{"formula": "rhombohedral Rb3K3TeS2Se3", "sg": "R3", "xc": "PET-OMat-S (machine-learned potential)", "polycrystalline shear modulus in the Voigt-Reuss-Hill approximation [GPa]": 6.20, "aggregate Young's modulus Y (VRH) [GPa]": 16.19, "largest normal-mode wavenumber at the simulation cell's Brillouin-zone center [cm⁻¹]": 347.5, "energy of mixing ΔE_mix (reference states: RbKTeSe and RbKSSe, both in space group P3m1) [meV/atom]": 4.756, "VRH Poisson's ratio": 0.307, "vL (polycrystal) [km/s]": 2.774}